DFT results

## La3CuGeSe7 [P63]
AMSET without the carriers' screening of phonons (r2SCAN's bands fitted to HSE06's, with spin-orbit coupling) results
n-type carrier mobility at 900 K computed with AMSET: 5 cm2/V·s
(S²σ)_max (n-type, T = 900 K, AMSET): 5.2 μW/(cm K²)
thermoelectric power from AMSET for 10¹⁹ electrons/cm³ at 900 K: -456 μV K⁻¹
maximum figure of merit zT under electron doping at 900 K using an assumed lattice thermal conductivity: 0.40
μe (AMSET, 900 K, second-best axis): 3 cm2/V·s
inverse electron lifetime due to polar phonons in the impurity-free crystal at 900 K: 381.9 per ps

## 1T-SnSe2 [P-3m1]
AMSET without the carriers' screening of phonons (r2SCAN's bands fitted to HSE06's, with spin-orbit coupling) results
n-type carrier mobility at 900 K computed with AMSET: 29 cm2/V·s
(S²σ)_max (n-type, T = 900 K, AMSET): 27.8 μW/(cm K²)
thermoelectric power from AMSET for 10¹⁹ electrons/cm³ at 900 K: -435 μV K⁻¹
maximum figure of merit zT under electron doping at 900 K using an assumed lattice thermal conductivity: 1.33
μe (AMSET, 900 K, second-best axis): 32 cm2/V·s
inverse electron lifetime due to polar phonons in the impurity-free crystal at 900 K: 160.9 per ps

## Zn4CsP3 [P4/mmm]
AMSET without the carriers' screening of phonons (r2SCAN's bands fitted to HSE06's, with spin-orbit coupling) results
n-type carrier mobility at 900 K computed with AMSET: 23 cm2/V·s
(S²σ)_max (n-type, T = 900 K, AMSET): 5.6 μW/(cm K²)
thermoelectric power from AMSET for 10¹⁹ electrons/cm³ at 900 K: -316 μV K⁻¹
maximum figure of merit zT under electron doping at 900 K using an assumed lattice thermal conductivity: 0.41
μe (AMSET, 900 K, second-best axis): 34 cm2/V·s
inverse electron lifetime due to polar phonons in the impurity-free crystal at 900 K: 245.0 per ps

## Mg6Se5S [C2/m]
AMSET without the carriers' screening of phonons (r2SCAN's bands fitted to HSE06's, with spin-orbit coupling) results
n-type carrier mobility at 900 K computed with AMSET: 16 cm2/V·s
(S²σ)_max (n-type, T = 900 K, AMSET): 10.0 μW/(cm K²)
thermoelectric power from AMSET for 10¹⁹ electrons/cm³ at 900 K: -376 μV K⁻¹
maximum figure of merit zT under electron doping at 900 K using an assumed lattice thermal conductivity: 0.56
μe (AMSET, 900 K, second-best axis): 16 cm2/V·s
inverse electron lifetime due to polar phonons in the impurity-free crystal at 900 K: 346.0 per ps

## ordered Cd0.8Zn0.2Se [R3m]
AMSET without the carriers' screening of phonons (r2SCAN's bands fitted to HSE06's, with spin-orbit coupling) results
n-type carrier mobility at 900 K computed with AMSET: 99 cm2/V·s
(S²σ)_max (n-type, T = 900 K, AMSET): 4.7 μW/(cm K²)
thermoelectric power from AMSET for 10¹⁹ electrons/cm³ at 900 K: -185 μV K⁻¹
maximum figure of merit zT under electron doping at 900 K using an assumed lattice thermal conductivity: 0.33
μe (AMSET, 900 K, second-best axis): 102 cm2/V·s
inverse electron lifetime due to polar phonons in the impurity-free crystal at 900 K: 117.9 per ps

## BiLa3O7 [Cmcm]
AMSET without the carriers' screening of phonons (r2SCAN's bands fitted to HSE06's, with spin-orbit coupling) results
n-type carrier mobility at 900 K computed with AMSET: 3 cm2/V·s
(S²σ)_max (n-type, T = 900 K, AMSET): 1.5 μW/(cm K²)
thermoelectric power from AMSET for 10¹⁹ electrons/cm³ at 900 K: -383 μV K⁻¹
maximum figure of merit zT under electron doping at 900 K using an assumed lattice thermal conductivity: 0.13
μe (AMSET, 900 K, second-best axis): 3 cm2/V·s
inverse electron lifetime due to polar phonons in the impurity-free crystal at 900 K: 710.5 per ps

## WLaN3 [R3c]
AMSET without the carriers' screening of phonons (r2SCAN's bands fitted to HSE06's, with spin-orbit coupling) results
n-type carrier mobility at 900 K computed with AMSET: 5 cm2/V·s
(S²σ)_max (n-type, T = 900 K, AMSET): 17.5 μW/(cm K²)
thermoelectric power from AMSET for 10¹⁹ electrons/cm³ at 900 K: -524 μV K⁻¹
maximum figure of merit zT under electron doping at 900 K using an assumed lattice thermal conductivity: 0.92
μe (AMSET, 900 K, second-best axis): 5 cm2/V·s
inverse electron lifetime due to polar phonons in the impurity-free crystal at 900 K: 237.5 per ps

## ordered GaSe0.75S0.25 [P6_3mc], temperature: 900, carriers: electrons, doping: 19
AMSET, without screening, in r2SCAN with spin-orbit coupling results
n-type carrier mobility at 900 K computed with AMSET: 23 cm2/V·s
thermoelectric power from AMSET for 10¹⁹ electrons/cm³ at 900 K: -477 μV K⁻¹
(S²σ)_max (n-type, T = 900 K, AMSET): 30.8 μW/(cm K²)